Computed values

Crystal; Symmetry; System; expt.; Method; Result
ZrGeO4; I41/a; -; a = 4.87, c = 10.57 Å (scheelite type); DFT-PBEsol; "cell parameter a 4.869 Å; c lattice constant 10.54 Å; density ρ 6.061 g/cm^3; mean NN distance 1.840 Å; minimum atomic pair distance r_min 1.780 Å"
ordered Hf₀.₅Ti₀.₅N; P6̄m2; -; -; DFT-PBE; "cell parameter a 3.058 Å; c lattice constant 5.280 Å"
Sc5InN6; P2/m; -; -; DFT-PBEsol; "cell parameter a 5.509 Å; cell parameter along the b axis 3.187 Å; c lattice constant 7.780 Å"
CoNiSi₂; Pmc2₁; substitutional As impurity at the Si site (As(Si)) (next to 4 Co, 2 Ni and 2 Si), sublattice concentration 1/16; -; DFT-r2SCAN; "cell parameter a 3.185 Å; cell parameter along the b axis 5.737 Å; c lattice constant 5.157 Å; avg. dopant–NN distance (8 neighbors) 2.431 Å; volume change per atom 0.824 %"
Ga₃As₂Sb; P3m1; substitutional Si impurity at the As site (Si(As)) (site 1 of 2), sublattice concentration 1/8; -; DFT-r2SCAN; "cell parameter a 4.097 Å; c lattice constant 10.14 Å; avg. dopant–NN distance (4 neighbors) 2.397 Å; volume change per atom -0.939 %"
TaSiC₂; P3m1; substitutional P impurity at the C site (P(C)) (next to 1 Si and 3 Ta), sublattice concentration 1/16; -; DFT-PBEsol; "cell parameter a 3.221 Å; c lattice constant 11.13 Å; avg. dopant–NN distance (4 neighbors) 2.320 Å; volume change per atom 2.760 %"
VPO5; C2/m; -; -; DFT-PBEsol; "cell parameter a 8.893 Å; cell parameter along the b axis 6.203 Å; c lattice constant 6.202 Å; density ρ 3.249 g/cm^3; mean NN distance 1.551 Å; lattice angle β of the conventional cell 104.7 degrees"
rutile-type ruthenium oxide; -; substitutional F impurity at the O site (F(O)), doped with 25% fluorine; -; DFT-PBEsol; "cell parameter a 4.578 Å; c lattice constant 3.084 Å; avg. dopant–NN distance (3 neighbors) 2.125 Å; volume change per atom 4.547 %"
antifluorite sodium selenide; -; substitutional Cd impurity at the Na site (Cd(Na)), sublattice concentration 1/32; -; DFT-PBE; "cell parameter a 6.854 Å; avg. dopant–NN distance (4 neighbors) 2.969 Å; volume change per atom 0.499 %"
AlB2-type hafnium diboride; -; -; a = 3.141, c = 3.47 Å (ZrB2 type, hexagonal, X-ray diffraction), density 11.19 g/cm³ (hexagonal, theoretical density); DFT-PBEsol; "cell parameter a 3.130 Å; c lattice constant 3.456 Å; density ρ 11.33 g/cm^3; mean NN distance 2.038 Å; avg. distance from Hf to its 12 NNs 2.500 Å"
tetragonal hafnium dioxide; -; substitutional Si impurity at the Hf site (Si(Hf)), doped with 12.5% silicon and biaxially strained by +3% in the (001) plane; -; DFT-PBEsol; "cell parameter a 3.659 Å; c lattice constant 4.918 Å; avg. dopant–NN distance (4 neighbors) 1.709 Å; volume change per atom -3.158 %"
NaCl-type barium telluride; -; -; a = 7 Å (cF8), density 5.13 g/cm³ (298 K); DFT-PBE; "cell parameter a 7.089 Å; density ρ 4.940 g/cm^3; mean NN distance 3.544 Å; minimum atomic pair distance r_min 3.544 Å"
ordered Sn₀.₁Si₀.₉; I4̄m2; substitutional Bi impurity at the Sn site (Bi(Sn)), sublattice concentration 1/5; -; DFT-PBEsol; "cell parameter a 3.921 Å; c lattice constant 27.80 Å; avg. dopant–NN distance (4 neighbors) 2.642 Å; volume change per atom 0.207 %"
HfZrSi2O8; I-4m2; -; -; DFT-PBE; "cell parameter a 6.649 Å; c lattice constant 6.018 Å; density ρ 5.666 g/cm^3; mean NN distance 1.723 Å; avg. distance from Si to its 4 NNs 1.639 Å"
Ge₇Si₅; Cm; -; -; DFT-r2SCAN; "cell parameter a 14.62 Å; cell parameter along the b axis 3.924 Å; c lattice constant 9.380 Å; lattice angle β of the conventional cell 106.1 degrees"
ordered GeS₀.₂₅Te₀.₇₅; Pm; substitutional In impurity at the Ge site (In(Ge)) (site 3 of 4), +4.5% biaxial strain in the (010) plane ({11-20} of the parent hexagonal lattice), 12.5% In doping; -; rev-vdW-DF2; "cell parameter a 4.498 Å; cell parameter along the b axis 4.040 Å; c lattice constant 12.44 Å; average distance from the dopant site to its nearest neighbor 2.734 Å; volume change per atom -0.025 %"